DFT results

According to PBE+D3(BJ), Zr2TiS3Se3 [P3m1] has a formation energy of -1.42 eV per atom.
At the RPBE level, W2Ru3 [R-3m] shows a formation energy of 0.16 eV per atom.
At the GGA-PBEsol level, an ultrathin sheet of HfSnS2Se2 shows a formation energy of -0.86 eV per atom.
At the GGA-PBEsol level, lithium bismuthate [R3] shows a formation energy of -1.17 eV per atom.
At the GGA-PBE level, Fe3Rh3AsP2 [Pm] shows a formation energy of -0.42 eV per atom.
At the SevenNet-l3i5 (machine-learned potential) level, SrCdOTe [Cmcm] shows a formation energy of -1.31 eV per atom.
At the GGA-PBE level, ZrMoWTiO8 [Pm] (remark: doubtful: it includes the strain energy of another functional's geometry) shows a formation energy of -2.42 eV per atom.
According to MACE-MPA-0 (machine-learned potential), Li2CoSe2 [P-4m2] (remark: not the ground state) has a formation energy of -0.68 eV per atom.